Compound & Space group & Method & Remark & Energy of mixing from InBiTa2O8 and BiAsTa2O8 in the P-1 structure [meV/atom] \\
\hline
InBi2AsTa4O16 & No. 1 & rVV10 & doubtful: it includes the strain energy of another functional's geometry & 3.401 \\